DFT results

* monoclinic Hf0.5Zr0.5O2, space group P21/c, doped with magnesium (3.12% of cation sites) and containing 1.56% compensating oxygen vacancies, polar-phase (111) in-plane lattice, ε_∥ = -2%, this phase in its lowest-energy epitaxial orientation, single quasirandom Zr16Hf15MgO63 supercell: r²SCAN+rVV10 (remark: the monoclinic phase is strongly distorted) effective coordination number of Mg 5.4, mean bond length of Mg 2.092 Å, effective coordination number of Hf 6.4, mean bond length of Hf 2.110 Å, effective coordination number of Zr 6.3, mean bond length of Zr 2.125 Å
* antipolar orthorhombic (Pbca) ZrO2 doped with 3.12 cat.% Mg, charge-compensated by oxygen vacancies on 1.56% of the O sites, polar-phase (001) in-plane lattice, ε_∥ = -1%, this phase in its lowest-energy epitaxial orientation, single quasirandom Zr31MgO63 supercell: r²SCAN+rVV10 effective coordination number of Mg 5.8, mean bond length of Mg 2.122 Å, effective coordination number of Zr 6.7, mean bond length of Zr 2.140 Å, effective coordination number of O 3.4, mean bond length of O 2.138 Å